V₅MnSi₂ in P-4m2, tetragonal, uniaxial strain ε = +0.75% along [001]
functional: DFT-r2SCAN
mean transverse normal strain: -0.148 %

Sr₂AgO₂Br in R-3m, rhombohedral
functional: DFT-PBEsol
volume: 22.7 Å3/atom

Pb₂AlNbO₆ in Fm-3m, cubic
functional: revTPSS
formation energy: -2.16 eV per atom

Fe₂PtNi₃ in P4/mmm, tetragonal
functional: TM
density of states N(E) averaged over approximately EF ± 0.2 eV: 0.966 states/eV per atom
spin polarization P close to the Fermi level: -56.94 %
largest local magnetic moment (spin contribution): 2.733 μ_B

Co₃Al₂ in R-3m, rhombohedral, uniaxial strain ε = -0.8% along [0001]
functional: DFT-PBEsol
volume: 12.3 Å3/atom

CaOF in C2/m, monoclinic, +3.6% (001) biaxial strain
functional: HSE06+BSE
binding energy of the first direct exciton: 3.436 eV
lowest dipole-allowed exciton energy: 5.209 eV
n(589 nm) with excitonic effects: 1.682

CaSnSb₂O₈ in Cmmm, orthorhombic
functional: DFT-r2SCAN
formation energy: -1.97 eV per atom

Zr4NiSi4 in C2/m
functional: DFT-HSE06
remark: doubtful: it includes the strain energy of another functional's geometry
formation energy: -1.01 eV per atom

Mg₃MnO₄ in Cmmm, orthorhombic
functional: DFT-HSE06
remark: not the ground state
magnetic moment: 0.62 μ_B/atom

Al₃NO₇ in R3m, rhombohedral
functional: DD-r²SCANH
computed bandgap: 5.98 eV

RbCdSbCl6 in P312, +1.2% biaxial strain in the (0001) plane
functional: DFT-HSE06
computed minimum direct band gap: 4.363 eV
energy relative to the unstrained structure: 0.861 meV/atom
average in-plane normal stress (+ tensile, − compressive): 0.370 GPa

Ti₂NbVO₈ in P2/m, monoclinic, +1.5% equibiaxial strain in (001), other strain components zero
functional: DFT-HSE06
magnetic moment: 0.17 μ_B/atom

Zr3TiO8 in I-42m
functional: G0W0+BSE
binding energy of the first direct exciton: 0.498 eV
lowest dipole-allowed exciton energy: 4.963 eV
n(589 nm) with excitonic effects: 2.310

GaSeF in C2/m, monoclinic
functional: SevenNet-0+D3(BJ) (machine-learned potential)
remark: doubtful: the cell is unstable against strain in DFT
Voigt–Reuss–Hill shear modulus: 9.30 GPa
Young's modulus (Voigt–Reuss–Hill average): 23.79 GPa
Poisson's ratio from the Hill-averaged bulk and shear moduli: 0.278

BaGa6 in Cmcm
functional: DFT (LDA)
density of states N(E) averaged over approximately EF ± 0.4 eV: 0.332 states/eV per atom

Hf₂Rh₃ in I4/mmm, tetragonal
functional: DFT-r2SCAN
formation energy: -0.87 eV per atom